{"compound": "tetragonal La2NBi(100) slab", "space_group": "P4/nmm, #129", "system": "film thickness 7.2 Å", "method": "BEEF-vdW", "electron affinity [eV]": 3.14}
{"compound": "monoclinic GaIn4Te3Se2", "space_group": "Cm, #8", "system": "neutral missing selenium atom (v_{Se}) (next to 3 Ga and 3 In), supercell size: 30 atoms, reference: pure elements", "method": "SevenNet-l3i5 (machine-learned potential)", "E_form [eV]": 1.22}
{"compound": "monoclinic WNbS3Se", "space_group": "P21/m, #11", "method": "MS1", "remark": "doubtful: it includes the strain energy of another functional's geometry", "formation enthalpy [eV atom⁻¹]": -0.83}
{"compound": "cubic Os4BaSb12", "space_group": "Im-3, #204", "system": "neutral missing antimony atom (v_{Sb}), supercell size: 34 atoms, reference: pure elements", "method": "r2SCAN+SOC", "remark": "doubtful: it includes the strain energy of another functional's geometry", "E_form [eV]": 2.78}